Compound; Symmetry; experimental value; Functional; Anisotropic Migdal–Eliashberg critical temperature T_c calculated with r²SCAN [K]
Ta2Al4C5; R-3m, No. 166; -; anisotropic Eliashberg theory in r²SCAN; 8.2
ScHf3; Cmcm; -; anisotropic Eliashberg theory in r²SCAN; 0.0
Ba2In7Ge; P4mm; -; anisotropic Eliashberg theory in r²SCAN; 1.0
Hf2CS MAX phase; P63/mmc; -; anisotropic Eliashberg theory in r²SCAN; 0.0
Zr4C2O; C2/m, No. 12; -; anisotropic Eliashberg theory in r²SCAN; 0.2
Rh4ZnSi2; C2/m; -; anisotropic Eliashberg theory in r²SCAN; 0.0
Sn4As3; R-3m, No. 166; superconducting temperature 1.2 K (laitakarite type); anisotropic Eliashberg theory in r²SCAN; 0.7
B1 ScSe; -; -; anisotropic Eliashberg theory in r²SCAN; 10.8